r2SCAN+rVV10 predicts that a free-standing (001) slab of polar orthorhombic (Pca21) ZrO2 with 3 cation layers (polar axis c, 1×2 cell, with 1 × (O²⁻ added on the positive face and O²⁻ taken off on the negative face) per 53 Å² cell) (remark: not checked against measurements; it may have no barrier to the lower form; only metastable) has an E − E_min (E_min: lowest energy found for this film) of 253 meV per cation.